{"compound": "wurtzite AlN", "space_group": "P63mc", "system": "Mg on Al's site next to a vacancy of N, charge +1, spin 1/2, about Cs symmetry, nucleus: Mg with 3 N at 1.99 to 2.01 Å, part of the defect, 3.33 Å from the atom with the most spin", "method": "r²SCAN on HSE06 geometries", "²⁵Mg NQCC [MHz]": 23.8, "N↑ − N↓ in the atom's Voronoi cell [electrons]": 0.145}
{"compound": "h-BN", "space_group": "P6_3/mmc, no. 194", "system": "defect pair of Mg on the B site and Mg on the B site, at the measured lattice, charge -1, spin 1/2, about C1 symmetry, nucleus: Mg with 4 N at 1.92 to 2.27 Å, part of the defect, 1.92 Å from the atom with the most spin", "method": "r²SCAN on HSE06 geometries", "remark": "this charge is never the stable one; the sign means little, as η is near 1", "²⁵Mg NQCC [MHz]": 10.9}